Task: estimate the PBE result for trigonal Au₂LiNaP₂ (P3̄m1) (remark: metallic, and in good metals electrons carry most of the heat).
Answer: Debye sound velocity 1.55 km s⁻¹, max. P-wave velocity V_P over all directions 4.53 km s⁻¹, slowest speed of sound in any crystal direction 1.02 km s⁻¹, characteristic acoustic impedance of the polycrystalline material 21.6 MRayl and Cahill–Watson–Pohl κ_L,min at T = 300 K 0.45 W/m-K

Task: estimate the PBEsol result for monoclinic CdPoO₃ (Cc).
Answer: Debye sound velocity 1.38 km s⁻¹, max. P-wave velocity V_P over all directions 4.38 km s⁻¹, slowest speed of sound in any crystal direction 0.51 km s⁻¹, characteristic acoustic impedance of the polycrystalline material 29.4 MRayl and Cahill–Watson–Pohl κ_L,min at T = 300 K 0.55 W/m-K

Q: What does r2SCAN+rVV10 give for CaAl2Si2-type Mg₂BaAs₂?
A: The Debye sound velocity is 3.30 km s⁻¹, the max. P-wave velocity V_P over all directions is 5.23 km s⁻¹, the slowest speed of sound in any crystal direction is 2.69 km s⁻¹, the characteristic acoustic impedance of the polycrystalline material is 20.5 MRayl and the Cahill–Watson–Pohl κ_L,min at T = 300 K is 0.63 W/m-K.

Q: What does r2SCAN give for cubic Lu₂CaO₄ (Fd3̄m)?
A: The Debye sound velocity is 2.98 km s⁻¹, the max. P-wave velocity V_P over all directions is 5.54 km s⁻¹, the slowest speed of sound in any crystal direction is 2.18 km s⁻¹, the characteristic acoustic impedance of the polycrystalline material is 37.8 MRayl and the Cahill–Watson–Pohl κ_L,min at T = 300 K is 0.87 W/m-K.

Q: What does r2SCAN give for CsNaSn2 (P21/c)?
A: The Debye sound velocity is 1.47 km s⁻¹, the max. P-wave velocity V_P over all directions is 2.54 km s⁻¹, the slowest speed of sound in any crystal direction is 1.19 km s⁻¹, the characteristic acoustic impedance of the polycrystalline material is 9.9 MRayl and the Cahill–Watson–Pohl κ_L,min at T = 300 K is 0.24 W/m-K.

Task: estimate the r2SCAN+rVV10 result for SrZnOSe (P63mc).
Answer: Debye sound velocity 2.80 km s⁻¹, max. P-wave velocity V_P over all directions 4.81 km s⁻¹, slowest speed of sound in any crystal direction 2.44 km s⁻¹, characteristic acoustic impedance of the polycrystalline material 23.4 MRayl and Cahill–Watson–Pohl κ_L,min at T = 300 K 0.67 W/m-K

Task: estimate the PBE result for hexagonal Al₂Gd (P6₃/mmc) (remark: metallic, and in good metals electrons carry most of the heat).
Answer: Debye sound velocity 3.48 km s⁻¹, max. P-wave velocity V_P over all directions 5.26 km s⁻¹, slowest speed of sound in any crystal direction 2.94 km s⁻¹, characteristic acoustic impedance of the polycrystalline material 29.1 MRayl and Cahill–Watson–Pohl κ_L,min at T = 300 K 0.77 W/m-K

Q: What does PBEsol give for LaHgGa (P63/mmc) (remark: metallic, and in good metals electrons carry most of the heat)?
A: The Debye sound velocity is 2.16 km s⁻¹, the max. P-wave velocity V_P over all directions is 3.90 km s⁻¹, the slowest speed of sound in any crystal direction is 1.53 km s⁻¹, the characteristic acoustic impedance of the polycrystalline material is 32.6 MRayl and the Cahill–Watson–Pohl κ_L,min at T = 300 K is 0.47 W/m-K.

Task: estimate the PBEsol result for hexagonal PdTi₆Sb₂ (P6̄2m) (remark: metallic, and in good metals electrons carry most of the heat).
Answer: Debye sound velocity 3.43 km s⁻¹, max. P-wave velocity V_P over all directions 5.86 km s⁻¹, slowest speed of sound in any crystal direction 2.81 km s⁻¹, characteristic acoustic impedance of the polycrystalline material 38.2 MRayl and Cahill–Watson–Pohl κ_L,min at T = 300 K 0.87 W/m-K

Q: What does r2SCAN give for double perovskite TiMgLa₂O₆?
A: The Debye sound velocity is 4.30 km s⁻¹, the max. P-wave velocity V_P over all directions is 7.16 km s⁻¹, the slowest speed of sound in any crystal direction is 3.66 km s⁻¹, the characteristic acoustic impedance of the polycrystalline material is 41.1 MRayl and the Cahill–Watson–Pohl κ_L,min at T = 300 K is 1.24 W/m-K.

Task: estimate the r2SCAN+rVV10 result for KNi2F8 (P-1).
Answer: Debye sound velocity 2.35 km s⁻¹, max. P-wave velocity V_P over all directions 5.78 km s⁻¹, slowest speed of sound in any crystal direction 1.16 km s⁻¹, characteristic acoustic impedance of the polycrystalline material 14.5 MRayl and Cahill–Watson–Pohl κ_L,min at T = 300 K 0.80 W/m-K

Q: What does PBE give for tetragonal Be₅Ni₂Co (P4/mmm) (remark: metallic, and in good metals electrons carry most of the heat)?
A: The Debye sound velocity is 5.03 km s⁻¹, the max. P-wave velocity V_P over all directions is 8.40 km s⁻¹, the slowest speed of sound in any crystal direction is 3.33 km s⁻¹, the characteristic acoustic impedance of the polycrystalline material is 41.4 MRayl and the Cahill–Watson–Pohl κ_L,min at T = 300 K is 1.62 W/m-K.